DFT results

According to DFT (LDA), the (0001) surface of rhombohedral Sb [R-3m] (14.7 Å film) has a surface energy σ of 0.33 J m⁻².
According to PET-OMat-S (machine-learned potential), the (100) surface of AgSrSF [P4/nmm] (4.0 Å film) has a surface energy σ of 0.51 J m⁻².
According to DFT-PBEsol, the (010) surface of Hf2WTiC4 [C2/m] (7.9 Å film) (remark: doubtful: it includes the strain energy of another functional's geometry) has a surface energy σ of 3.50 J m⁻².
According to DFT-r2SCAN, the (001) surface of Bi2Li9Sb [Immm] (7.0 Å film) has a surface energy σ of 0.58 J m⁻².
According to EAM (force field), the (0001) surface of Al3Cu2 [P-3m1] (20.2 Å film) has a surface energy σ of 0.99 J m⁻².
At the DFT (LDA) level, the (11-20) surface of Ga2In2As3Sb [R3m] (10.6 Å film) (remark: doubtful: it includes the strain energy of another functional's geometry) shows a surface energy σ of 0.63 J m⁻².
At the rigid-ion Morse (force field) level, the (010) surface of titanium(IV) oxide-II [Pbcn] (10.9 Å film) shows a surface energy σ of 1.47 J m⁻². In experiments on TiO2 (rutile, P42/mnm), the mean surface energy is 2.2 J/m² (anhydrous surface).
At the MACE-MPA-0 (machine-learned potential) level, the (110) surface of In2NiCo [P4/mmm] (6.5 Å film) shows a surface energy σ of 0.99 J m⁻².
At the PW91 level, the (111) surface of L12 PtFe3 [Pm-3m] (6.4 Å film) (remark: doubtful: it includes the strain energy of another functional's geometry) shows a surface energy σ of 2.07 J m⁻².
At the PET-OMat-S (machine-learned potential) level, the (010) surface of La2PtAu [Amm2] (7.9 Å film) shows a surface energy σ of 0.80 J m⁻².
At the MACE-MPA-0+D3(BJ) (machine-learned potential) level, the (10-10) surface of RhAgO2 [P63/mmc] (10.6 Å film) shows a surface energy σ of 1.18 J m⁻².
According to DFT-PBEsol, the (110) surface of Heusler Co2FeGe [Fm-3m] (8.0 Å film) has a surface energy σ of 1.89 J m⁻².